Computed values

We ran HSE06@PBE on Na2S(110) [Fm-3m] (15.8 Å film) and found that its ionization potential is 5.4 eV.